Calculated properties

PBEsol+DMFT run on orthorhombic NbZr2HfN4 (space group Pmmm) finished: largest lasting moment of a d shell in the paramagnet = 0.131 μB, largest instantaneous moment of a d shell = 1.615 μB, mass enhancement of the quasiparticles = 1.056
PBEsol+DMFT run on trigonal Mn4CdMgTe6 (space group P3m1), cell parameters taken from MgCdZn4Te6 finished: largest lasting moment of a d shell in the paramagnet = 4.785 μB, largest instantaneous moment of a d shell = 4.808 μB
PBEsol+DMFT run on monoclinic ZnMn3S2Te2 (space group Pm), +1.2% [001]/[010] shear strain finished: largest lasting moment of a d shell in the paramagnet = 4.825 μB, largest instantaneous moment of a d shell = 4.843 μB
PBEsol+DMFT run on trigonal Cr6O (space group P-31m) finished: largest lasting moment of a d shell in the paramagnet = 0.405 μB, largest instantaneous moment of a d shell = 2.106 μB, mass enhancement of the quasiparticles = 1.501
PBEsol+DMFT run on tetragonal ZnCo2Sc3 (space group P4/mmm) finished: largest lasting moment of a d shell in the paramagnet = 0.220 μB, largest instantaneous moment of a d shell = 1.429 μB, mass enhancement of the quasiparticles = 1.350
PBEsol+DMFT run on MgRu2Ge2 (space group I4/mmm) finished: largest lasting moment of a d shell in the paramagnet = 0.033 μB, largest instantaneous moment of a d shell = 1.420 μB, mass enhancement of the quasiparticles = 1.146